Benchmark for K2HfCl6 (Fm-3m)

Formation energy: calculated: r2SCAN+rVV10 -2.315 eV/atom; DFT (PBE) -2.014 eV/atom; r2SCAN meta-GGA -2.255 eV/atom; HSEsol -2.128 eV/atom | experiment: -1957 kJ/mol, or -2.254 eV/atom (formation enthalpy, 298 K)
Lattice constant a: calculated: DFT (PBE) 10.22 Å | experiment: 10.036 Å (K2PtCl6 type)